Task: estimate the the relaxation of a second structure type (r²SCAN) result for rhombohedral NaIrS₂ in No. 166.
Answer: DFT bandgap difference (chalcopyrite minus original structure) -1.35 eV and (V_chalcopyrite − V_original)/V_original 17.4 %